Compound; System; Theory; Remark; log10 of the relative uptake rate on Cu(111) versus SiO2 at 150 °C; log10 of the relative uptake rate on Cu(111) versus SiO2 at 250 °C
clean copper (111) versus OH-terminated amorphous SiO2 (4.1 OH/nm²); initial uptake of Si(NCO)4 with no inhibitor, gas-phase precursor at a pressure of 10 Pa; transition-state theory on r²SCAN+rVV10 (no better than guessing on published processes); "this method missed its lab check on sticking probabilities; first steps on ideal surfaces, not a film's selectivity; one patch of a glass that a learned potential made; the reference surface relaxed to a lower form; the slab has a lower form; this approach missed its lab check on selectivity; uptake on Cu(111) may be too high"; -0.1; 0.1